Calculated properties

With HSE06 + spin-orbit coupling, we obtain for Ca3SnF2 (Cmcm, No. 63) a ni(900 K) of 5.1e+16 per cm³.
Calculations on tetragonal TlS (I4/mcm) with HSE06 + spin-orbit coupling yield a ni(600 K) of 1.8e+15 per cm³ and a ni(900 K) of 1e+17 per cm³.
Calculations on InSe (I4/mmm) with r2SCAN + spin-orbit coupling (remark: The undoped crystal's own electrons and holes change the coefficient by 10 μV/K or more up to 10²⁰ per cm³ at 300 K, up to 10²⁰ at 600 K and up to 10²⁰ at 900 K, and the second set's often at heavier doping and lower temperature too. Those values, of which some even have their sign reversed, hang on the overlap, and on giving electrons and holes the same relaxation time. r2SCAN can close a real gap. HSE06 gives these bands a gap of 0.13 eV) yield a ni(300 K) of 3.7e+19 per cm³, a ni(600 K) of 6.7e+19 per cm³ and a ni(900 K) of 1.1e+20 per cm³.
Calculations on InGa4Sb5 (R3m, No. 160) with HSE06 + spin-orbit coupling yield a ni(300 K) of 6.5e+15 per cm³, a ni(600 K) of 2.7e+17 per cm³ and a ni(900 K) of 1.7e+18 per cm³.